Compound & Case & Theory & Remark & Result \\
\hline
wurtzite GaN with 16.7% Zn and 16.7% Zr on the cation sublattice & 0 GPa, one Ga$_{32}$Zn$_8$Zr$_8$N$_{48}$ quasirandom supercell, spatially uniform +P to −P switching through P6_3/mmc & r2SCAN & not checked against measurements & switching barrier 286.5 meV per formula unit; energy of the reversed state relative to the start, with the dopants left in place -3.8 meV per formula unit; spontaneous polarization (half the charge switched along c) 121.0 μC/cm² \\
Pca2_1 HfO$_2$:Sn with 6.25% Sn on the cation sublattice and 1.56% uncompensated O vacancies on the O sublattice & zero stress, single Hf$_{30}$Sn$_2$O$_{63}$ SQS, homogeneous polarization switching via Pbcm, O ions crossing the cation planes & PBEsol & not checked against measurements & switching barrier 156.8 meV per formula unit; energy of the reversed state relative to the start, with the dopants left in place 0.1 meV per formula unit; spontaneous polarization (half the charge switched along c) 67.9 μC/cm² \\
wurtzite AlN doped with 33.3% Sc on the cation sites & (0001) film, -3% biaxial strain, Al$_{32}$Sc$_{16}$N$_{48}$ SQS cell, homogeneous polarization switching via the h-BN-like structure & PBEsol & not checked against measurements & switching barrier 417.3 meV per formula unit; energy of the reversed state relative to the start, with the dopants left in place 1.2 meV per formula unit \\
wurtzite Al$_{0.75}$Sc$_{0.25}$N doped with 8.33% Ga on the cation sites & (0001) film, -3% biaxial strain, Al$_{32}$Sc$_{12}$Ga$_4$N$_{48}$ SQS cell, homogeneous polarization switching via the h-BN-like structure & PBEsol & not checked against measurements & switching barrier 509.6 meV per formula unit; energy of the reversed state relative to the start, with the dopants left in place 4.6 meV per formula unit \\
ZrO$_2$ (polar orthorhombic Pca2₁) doped with Sb on 6.25% of the cation sublattice and charge-balanced by vacancies on 1.56% of O sites & zero stress, single Zr$_{30}$Sb$_2$O$_{63}$ SQS, homogeneous polarization switching via Pbcm, O ions crossing the cation planes & LDA & not checked against measurements & switching barrier 128.8 meV per formula unit; energy of the reversed state relative to the start, with the dopants left in place 0.3 meV per formula unit; spontaneous polarization (half the charge switched along c) 67.8 μC/cm² \\
polar orthorhombic (Pca21) Hf0.5Zr0.5O2 with Al on 6.25% of the cation sites, compensating vacancies on 1.56% of the O sites and uncompensated vacancies on 1.56% of the O sites & stress-free, one quasi-random Hf15Zr15Al2O62 cell, uniform polarization reversal with the polar and spacer layers swapping roles & LDA & not checked against measurements & switching barrier 50.0 meV per formula unit; energy of the reversed state relative to the start, with the dopants left in place 39.5 meV per formula unit; spontaneous polarization (half the charge switched along c) 51.9 μC/cm² \\
polar orthorhombic (Pca21) ZrO$_2$ with Y on 3.12% of the cation sites and F on 1.56% of the anion sites & unstressed, a single quasi-random Zr$_{31}$YO$_{63}$F supercell, uniform P reversal in which polar and spacer layers trade places & r2SCAN & not checked against measurements & switching barrier 46.6 meV per formula unit; energy of the reversed state relative to the start, with the dopants left in place 15.6 meV per formula unit; spontaneous polarization (half the charge switched along c) 50.1 μC/cm² \\
polar orthorhombic (Pca21) HfO$_2$ with La on 6.25% of the cation sites and F on 3.12% of the anion sites & stress-free, single Hf$_{30}$La$_2$O$_{62}$F$_2$ special quasirandom structure, lowest-barrier path found without constraints for polarization reversal in 32 formula units & HSE06 on r2SCAN+rVV10 geometries & not checked against measurements & switching barrier 61.5 meV per formula unit \\
polar orthorhombic (space group No. 29) ZrO$_2$ co-substituted with Al (6.25% of cation sites) and Ce (3.12% of cation sites) plus compensating O-site vacancies (1.56% of O sites) & unstressed, a single quasi-random Zr$_{29}$Al$_2$CeO$_{63}$ supercell, uniform P reversal in which polar and spacer layers trade places & r2SCAN & not checked against measurements & switching barrier 29.3 meV per formula unit; energy of the reversed state relative to the start, with the dopants left in place 18.3 meV per formula unit; spontaneous polarization (half the charge switched along c) 42.6 μC/cm² \\
polar orthorhombic (Pca21) ZrO2 with Al on 3.12% of the cation sites, Ga on 3.12% of the cation sites and compensating vacancies on 1.56% of the O sites & stress-free, one quasi-random Zr30AlGaO63 cell, lowest unconstrained path found for polarization reversal in 32 formula units & PBEsol & not checked against measurements & switching barrier 25.4 meV per formula unit \\
anion-doped polar o-Hf$_{0.5}$Zr$_{0.5}$O$_2$ with 3.12% of the anion sites occupied by N and 1.56% of the O sites vacant as charge compensation & stress-free, single Hf$_{16}$Zr$_{16}$O$_{61}$N$_2$ special quasirandom structure, lowest-barrier path found without constraints for polarization reversal in 32 formula units & PBEsol & not checked against measurements & switching barrier 43.1 meV per formula unit \\
Hf$_{0.5}$Zr$_{0.5}$O$_2$ (polar orthorhombic Pca2₁) doped with Mg on 3.12% of the cation sublattice and charge-balanced by vacancies on 1.56% of O sites & (111) film, in-plane biaxial strain +1%, a single quasi-random Zr$_{16}$Hf$_{15}$MgO$_{63}$ configuration, best (lowest) unconstrained path found for reversing P in 32 f.u. & r2SCAN & not checked against measurements; the saddle is unconfirmed & switching barrier 38.4 meV per formula unit \\
ZrO$_2$ (polar orthorhombic Pca2₁) doped with Y on 6.25% of the cation sublattice and charge-balanced by vacancies on 1.56% of O sites & unstressed, a single quasi-random Zr$_{30}$Y$_2$O$_{63}$ supercell, uniform P reversal in which polar and spacer layers trade places & PBEsol & not checked against measurements & switching barrier 32.5 meV per formula unit; energy of the reversed state relative to the start, with the dopants left in place 16.4 meV per formula unit; spontaneous polarization (half the charge switched along c) 48.2 μC/cm² \\
wurtzite Ga$_{0.75}$Sc$_{0.25}$N doped with 16.7% Lu on the cation sites & stress-free, single Ga$_{28}$Sc$_{12}$Lu$_8$N$_{48}$ special quasirandom structure, lowest-barrier path found without constraints for polarization reversal in 48 formula units & PBEsol & not checked against measurements & switching barrier 62.3 meV per formula unit \\
ZrO$_2$ (polar orthorhombic Pca2₁) doped with Ba on 3.12% of the cation sublattice and charge-balanced by vacancies on 1.56% of O sites & (111) epitaxial film, biaxial strain of -1%, alloy modelled by one Zr$_{31}$BaO$_{63}$ SQS, spatially uniform switching where the spacer layers turn polar and the polar layers turn into spacers & HSE06 on r2SCAN+rVV10 geometries & not checked against measurements & switching barrier 46.0 meV per formula unit \\
wurtzite AlN with 25% Zn and 8.33% W on the cation sublattice & stress-free, single Al$_{32}$Zn$_{12}$W$_4$N$_{48}$ special quasirandom structure, lowest-barrier path found without constraints for polarization reversal in 48 formula units & LDA & not checked against measurements & switching barrier 89.2 meV per formula unit \\